Crystal & Space group & System & Method & Result \\
\hline
LaIrAl & Pnma & (010) surface, 6.4 Å film & DFT (PBEsol) & work function 3.3 eV \\
Hf4Fe (100) surface & I4/m, no. 87 & d_slab = 3.8 Å & HISS & density of states within about 0.2 eV of the Fermi level 0.632 states/eV per atom; spin polarisation near the Fermi level -29.15 %; largest spin moment on one atom 3.114 μB \\